First-principles data

Ba2IrO5 in Pnma, temperature: 600 | Boltzmann equation in r2SCAN (remark: without scattering by spins) | mean lattice thermal conductivity at 600 K by the Boltzmann equation in r2SCAN 0.99 W/(m K) | lattice thermal conductivity in its worst direction at 600 K by the Boltzmann equation in r2SCAN 0.71 W/(m K) | ratio of the best direction's lattice thermal conductivity to the worst's at 600 K by the Boltzmann equation in r2SCAN 2.01
SrP<sub>3</sub> in No. 12, temperature: 600 | Boltzmann equation in r2SCAN | mean lattice thermal conductivity at 600 K by the Boltzmann equation in r2SCAN 1.42 W/(m K) | lattice thermal conductivity in its worst direction at 600 K by the Boltzmann equation in r2SCAN 1.16 W/(m K) | ratio of the best direction's lattice thermal conductivity to the worst's at 600 K by the Boltzmann equation in r2SCAN 1.43 | mean width of the phonons, as a share of their frequency, at 600 K by the Boltzmann equation in r2SCAN 3.34 % | share of the lattice thermal conductivity that is tunnelling between modes at 600 K by the Boltzmann equation in r2SCAN 15.22 %
SnSe<sub>2</sub> in No. 227, temperature: 600 | Boltzmann equation in r2SCAN | mean lattice thermal conductivity at 600 K by the Boltzmann equation in r2SCAN 1.87 W/(m K) | lattice thermal conductivity in its worst direction at 600 K by the Boltzmann equation in r2SCAN 1.87 W/(m K) | ratio of the best direction's lattice thermal conductivity to the worst's at 600 K by the Boltzmann equation in r2SCAN 1.00 | mean width of the phonons, as a share of their frequency, at 600 K by the Boltzmann equation in r2SCAN 3.68 %